Simulation summary

Na2LiCuTe2 (P-4m2) was studied in DFT (r2SCAN), where its density equals 4.40 g/cm³, its energy above competing phases equals 11 meV/atom and its cohesive energy equals 2.91 eV/atom.

Within DFT (r2SCAN), V4C2N (C2/m) (spin-restricted) is found to have a volume of 10 Å³/atom.

V3Ga2 (P4/mbm) was studied in DFT-PBE, where its volume equals 14 Å³/atom.

Sc6BeP (P2_1/m) was studied in DFT (r2SCAN), where its density equals 3.07 g/cm³, its energy above competing phases equals 61 meV/atom, its cohesive energy equals 4.34 eV/atom and its states at Fermi level equals 0.68 per eV per atom.

KFe3O6·2H2O (P1) was studied in DFT (r2SCAN), where its formation energy equals -1.4 eV/atom.

Within DFT (r2SCAN), Eu2(OH)F3 (Pmn2_1) is found to have a theoretical least direct gap of 0.77 eV.

Cu3Si2Te2O13 (P-1) was studied in r²SCAN+D4, where its formation energy equals -1.4 eV/atom.

CsTi2F9 (P4/mmm) was studied in DFT (r2SCAN), where its density equals 2.66 g/cm³ and its cohesive energy equals 5.02 eV/atom.

CaBiF7 (P21) was studied in DFT (r2SCAN), where its mean voltage with Li down to 1.5 V equals 3.96 V, its capacity for Li down to 1.5 V equals 351 mAh/g and its change of volume with Li down to 1.5 V equals 8 %.

KMoCl4 (Cmc2_1) was studied in r²SCAN+U+rVV10, where its volume equals 27 Å³/atom.

Cu2Be7Te8 (P-4m2) was studied in DFT (r2SCAN), where its formation energy equals -0.3 eV/atom.

Within DFT (r2SCAN), Ca3NpSi4 (Pmm2) is found to have a volume of 23 Å³/atom.